PET-OMAD-S (machine-learned potential) gives tetragonal BeMgSe2 (No. 122) an average volume per atom of 21.0 A^3/atom.
r2SCAN meta-GGA gives trigonal C4NbSiV2 (No. 156) a lowest Γ-point phonon frequency excluding acoustic modes (imaginary reported as negative) of 90.89 cm⁻¹.
GGA-PBEsol gives cubic HfMnRhRu (No. 216) an elastic modulus C12 of 160.0 GPa, an elastic modulus C44 of 95.15 GPa, a largest atomic spin magnetic moment of 3.583 Bohr magnetons, a ν (Hill average) of 0.324, a v_L (polycrystal) of 5.065 km/s and a v_t (polycrystal) of 2.587 km/s.
WC gives Sc3GaN4 (Pmmm) (+2.4% biaxial strain in the (010) plane) a theoretical VBM–CBM gap of 0.44 eV.